Simulation summary

| Crystal | Symmetry | Functional | Hyperbolic window width [eV] | Average interband contribution to Im(ε) in the 800–2500 nm range |
|---|---|---|---|---|
| Ca3Zn4Si2 | C2/m | DFT (r2SCAN) | 0.02 | 18 |
| tetragonal Ti4Nb3Sn | No. 123 | DFT (r2SCAN) | 0.00 | 59 |
| Sr2Ni2Rh | Immm | DFT (r2SCAN) | 0.23 | 25 |
| tetragonal CaMg12 | No. 139 | DFT (r2SCAN) | 0.00 | 62 |
| monoclinic Ca2Pt6Ge | No. 12 | DFT (r2SCAN) | 0.00 | 44 |
| Pd2AgZn5 | I4/mmm | DFT (r2SCAN) | 0.00 | 21 |
| orthorhombic ScZrAu | No. 62 | DFT (r2SCAN) | 0.00 | 37 |
| rhombohedral ThNi2Zn | No. 166 | DFT (r2SCAN) | 0.00 | 38 |
| monoclinic CaNi2In2 | No. 12 | DFT (r2SCAN) | 0.00 | 41 |
| tetragonal CaLaB12 | No. 123 | DFT (r2SCAN) | 0.00 | 3.9 |
| monoclinic Ta3Mo5 | No. 10 | DFT (r2SCAN) | 0.00 | 44 |
| rhombohedral Zr4C2Bi | No. 166 | DFT (r2SCAN) | 0.00 | 40 |